[PBEsol] MgSiO3 post-perovskite(110) (Cmcm), film thickness 7.7 Å: electron affinity = 3.21 eV
[HSE06] Cs2Cu2SSe (Amm2), (010) surface, 5.4 Å film: electron affinity = 0.70 eV
[HISS] monoclinic In2Te5 (C2/m), sheet, N = 2 layers: electron affinity = 3.86 eV
[PBEsol] orthorhombic Ga2AlN2P(100) (Imm2), film thickness 5.1 Å: electron affinity = 4.21 eV
[r2SCAN] alpha-quartz GeO2(10-11) (P3121), film thickness 10.3 Å: electron affinity = 6.43 eV
[rVV10] rhombohedral GeP (R3m), sheet, N = 2 layers (remark: doubtful): electron affinity = 4.80 eV
[PBEsol] rhombohedral Pb3CdS2Se2(11-20) (R-3m), film thickness 10.4 Å: electron affinity = 4.17 eV
[rMS-RPBEl] MgTe (R-3m), sheet, 2 layers: electron affinity = 2.80 eV
[HSE06@PBE] monoclinic BiSb3Se4Te2 (Cm), sheet, N = 2 layers (remark: doubtful): electron affinity = 4.55 eV
[PBEsol] orthorhombic ordered HgSe0.5Te0.5(110) (Pmn21), film thickness 12.0 Å (remark: doubtful: the cells may differ in a second way, such as a distortion that only some of them made, so their differences needn't come from the stated change): electron affinity = 4.55 eV
[PBEsol] tetragonal Cs2CaI4(100) (I4/mmm), film thickness 9.1 Å: electron affinity = 1.76 eV
[HISS] trigonal Sr3SSe2(11-20) (P-3m1), film thickness 4.3 Å: electron affinity = 1.86 eV
[r²SCAN+SOC] ScBr3 (R-3), sheet, 4 layers: electron affinity = 4.17 eV
[PBEsol] cubic LaAuSn(110) (F-43m), film thickness 4.9 Å: electron affinity = 3.04 eV
[HISS] Bi2S2Se, neutral Bi on the S site (BiS) in a sheet, periodic cell with 35 atoms (remark: doubtful): electron affinity = 6.36 eV
[PBEsol] tetragonal TaVO5(100) (P4/n), film thickness 3.4 Å (remark: doubtful: the cell's symmetry or starting geometry may have kept it from a lower structure): electron affinity = 6.02 eV
[r²SCAN+D3(BJ)] tetragonal Cs2IrFCl5(100) (I4mm), film thickness 3.6 Å: electron affinity = 5.50 eV
[r2SCAN] orthorhombic ordered In0.6Al0.4As0.8Sb0.2(010) (Imm2), film thickness 4.3 Å: electron affinity = 3.55 eV
[HSE06] Hf2ZrS4Se2, neutral Zr vacancy (VZr) in a sheet, periodic cell with 36 atoms (remark: doubtful): electron affinity = 6.66 eV
[PBEsol] Ge5Si (P21/m), (001) surface, 9.7 Å film, hydrogen-capped: electron affinity = 3.83 eV
[LDA] monoclinic Pb7S3Se4(100) (C2/m), film thickness 8.6 Å: electron affinity = 4.29 eV
[HISS] orthorhombic GaAl2P3(110) (C2221), film thickness 10.4 Å: electron affinity = 4.53 eV
[rVV10] rhombohedral ScI3 (R-3), sheet, N = 4 layers: electron affinity = 4.32 eV
[PBEsol] tetragonal BaAl2S4(100) (P4/nbm), film thickness 3.8 Å: electron affinity = 2.77 eV
[PBEsol] tetragonal K2NaSbO4(100) (I-4), film thickness 15.3 Å: electron affinity = 3.55 eV
[PBEsol] orthorhombic RbAu2PSe4(010) (I222), film thickness 8.0 Å: electron affinity = 3.51 eV
[HISS] trigonal ordered InP0.75As0.25(11-20) (P3m1), film thickness 4.2 Å: electron affinity = 3.34 eV
[r2SCAN] orthorhombic HgS(100) (Pmmn), film thickness 6.3 Å: electron affinity = 4.92 eV
[HSE06+D3] HfSSe (C2/c), sheet, 1 layer: electron affinity = 4.84 eV
[HSE06] hexagonal WN2(10-11) (P6422), film thickness 7.9 Å: electron affinity = 4.83 eV
[r2SCAN] Ba5Bi2O2 (C2/m), (010) surface, 5.5 Å film: electron affinity = 1.88 eV
[HSE06] tetragonal ordered Cs0.5Rb0.5BrF(110) (I4mm), film thickness 11.8 Å: electron affinity = 2.67 eV